DFT results

Calculations on Ni3Be2Si (P-3m1) with r2SCAN+rVV10 yield a shear modulus of 77 GPa and a Young's modulus of 206 GPa.

Calculations on HfCu2 (Imma) with r²SCAN yield a shear modulus of 44 GPa and a Young's modulus of 121 GPa.

Calculations on Ge2Sb2Se5 (P-3m1) with r2SCAN+rVV10 yield a shear modulus of 28 GPa and a Young's modulus of 68 GPa.

With r²SCAN, we obtain for MgPt3O6 (Cmmm) a shear modulus of 78 GPa and a Young's modulus of 209 GPa.

With r²SCAN, we obtain for Ac5Ir2O12 (C2/m) a shear modulus of 51 GPa and a Young's modulus of 135 GPa.

With r²SCAN, we obtain for Sr5Cr5O14 (R-3m) a shear modulus of 70 GPa and a Young's modulus of 179 GPa.

Calculations on AgCuHgSiSe4 (I-4) with r²SCAN yield a shear modulus of 19 GPa and a Young's modulus of 52 GPa.

With r2SCAN+U, we obtain for Li2FeScSi4O12 (C2) a shear modulus of 66 GPa and a Young's modulus of 166 GPa.

Calculations on Cs2BiHgI6 (Fm-3m) with r2SCAN+rVV10 yield a shear modulus of 6 GPa and a Young's modulus of 17 GPa.

Calculations on LaMnSbO6 (P312) with r2SCAN+U yield a shear modulus of 61 GPa and a Young's modulus of 161 GPa.

With r²SCAN, we obtain for Ag2Cu2O3 (I41/amd) a shear modulus of 19 GPa and a Young's modulus of 53 GPa.

Calculations on Sb4TeS2 (R-3m) with r2SCAN+rVV10 yield a shear modulus of 21 GPa and a Young's modulus of 52 GPa.

Calculations on Ca5Si2N6 (C2/c) with r²SCAN yield a shear modulus of 52 GPa and a Young's modulus of 135 GPa.

Calculations on Sr6Fe(CN2)2N3 (P21212) with r²SCAN yield a shear modulus of 29 GPa and a Young's modulus of 75 GPa.

Calculations on ZnAlAsSe (R3m) with r²SCAN yield a shear modulus of 38 GPa and a Young's modulus of 95 GPa.

With r2SCAN+U, we obtain for In2VO5 (Pna21) a shear modulus of 82 GPa and a Young's modulus of 213 GPa.

With r²SCAN, we obtain for Cs2PaF7 (C2/c) a shear modulus of 14 GPa and a Young's modulus of 36 GPa.

Calculations on LiTaO3 (Pnma) with r²SCAN yield a shear modulus of 77 GPa and a Young's modulus of 179 GPa. When LiTaO3 (R3c) is measured, the Young's modulus is 200 GPa (approximate value). When LiTaO3 (trigonal, R3c) is measured, the shear modulus is 92.02 GPa (298 K, Hill average of single-crystal elastic constants).

Calculations on K4ZnBi2 (R-3m) with r2SCAN+rVV10 yield a shear modulus of 5 GPa and a Young's modulus of 14 GPa.

With r²SCAN, we obtain for Nb4CrSi3 (I4/mcm) a shear modulus of 114 GPa and a Young's modulus of 283 GPa.

Calculations on CuGaSiSe4 (I-4) with r²SCAN yield a shear modulus of 27 GPa and a Young's modulus of 68 GPa.

With r²SCAN, we obtain for ZnBeTe2 (I-42d) a shear modulus of 33 GPa and a Young's modulus of 82 GPa.

With r2SCAN+rVV10, we obtain for chalcopyrite AgInSe2 (I-42d) a shear modulus of 12 GPa and a Young's modulus of 34 GPa.

Calculations on Ba3Y2O6 (I4/mmm) with r²SCAN yield a shear modulus of 37 GPa and a Young's modulus of 99 GPa.